Computed values

Formula	Space group	System	experiment	Functional	Result
HfSnTe3	Fddd, #70	-	-	r2SCAN	V/N 34.0 Å^3/atom
Na4Ba5Pb2Sb4	P-3m1	-	-	optB86b-vdW	density ρ 5.38 g/cm^3; E_hull (compound itself excluded from the hull) 40 meV/atom; DOS at the Fermi level 0.04 per eV per atom
CuMnPt2O7	P-1, #2	-	-	r2SCAN+U	density ρ 8.98 g/cm^3; E_hull (compound itself excluded from the hull) 57 meV/atom
half-Heusler NbIrGe	F-43m	-	-	Meep, on r2SCAN with the gap of HSE06	WGP extinction ratio at 365 nm 53.8 dB; WGP transmittance at 365 nm 57 %
Si3C	P-4m2, #115	-	-	r2SCAN	B0 131 GPa
MoO3	P2/c	-	-	r2SCAN+U	B0 35 GPa
NaBiO3 (sodium bismuthate(V))	R3c, #161	-	NaBiO3 (R-3): band gap = 2.62 eV	HSE06	theoretical E_gap 1.42 eV
ordered AgAlTe1.5S0.5	C2, #5	-	-	r2SCAN+rVV10	formation energy from the elements -0.50 eV atom⁻¹
Ca2Lu3Zn2N5	I4/mmm, #139	-	-	r2SCAN, from the Fermi surface	⟨ħω_p⟩ 3.17 eV
As2Te3 (arsenic tritelluride)	P21/c, #14	temperature: 300, bands: hse06, carriers: holes, doping: 19	-	AMSET without the carriers' screening of phonons (r2SCAN's bands fitted to HSE06's, with spin-orbit coupling)	relative contribution of polar optical phonons to hole scattering in the pure crystal at room temperature 80 %; 1/τ_POP (holes, pure crystal, 300 K) 35.2 per ps; σ (p = 10¹⁹ cm⁻³, 300 K, AMSET) 56 S/cm; AMSET thermopower at room temperature for 10¹⁹ cm⁻³ hole doping 327 μV/K
Fe4B6O13	Cm, #8	-	-	r2SCAN+U	rigidity modulus 15 GPa; E-modulus 42 GPa
zinc-blende scandium mononitride	-	-	ScN (B1, Fm-3m): density = 4.21 g/cm³; ScN (rock-salt, Fm-3m): smallest direct gap = 2.1 eV	HSE06	theoretical minimum direct band gap 3.65 eV; density ρ 3.40 g/cm^3; E_hull (compound itself excluded from the hull) 346 meV/atom
Ta3AlC2	R3m, #160	-	-	r2SCAN	B0 237 GPa
Han purple (BaCuSi2O6)	I4/mmm, #139	-	-	r2SCAN+U	theoretical minimum direct band gap 2.66 eV
Ra2Pb	Pnma	(201) surface	-	r2SCAN	work function φ 2.66 eV
BaSr3Be4Si4	P-3m1	(01-14) surface	-	r2SCAN	γ_surf 0.90 J/m2